Computed values

optB86b-vdW gives trigonal neodymium oxyselenide (P-3m1) (remark: 4f levels left out) a calculated energy gap of 2.10 eV.

HSE06 hybrid DFT gives MgTiN2 (R-3m) a calculated energy gap of 1.31 eV.